compound	functional	result
MoSe₂/PtO₂ heterobilayer	HSE06 with r2SCAN's spin-orbit shift	calculated bandgap of the bottom layer 3.43 eV; calculated bandgap of the top layer 1.79 eV
fcc Ac(100)/fcc Al(100)	r2SCAN+rVV10	work of separation 1.97 J/m^2; smallest cross-interface atomic separation 3.41 Å; work function of the film minus that of the substrate -1.58 eV